Be3Bi2P4 in P1
functional: r2SCAN+rVV10
volume per atom: 20.0 A^3/atom

Mo3GaO6 in #2
functional: r²SCAN
volume per atom: 14.0 A^3/atom

ZnBe3WN4 in R3m
functional: r²SCAN
volume per atom: 8.4 A^3/atom

MoNb2O6 in #13
functional: r²SCAN
volume per atom: 11.3 A^3/atom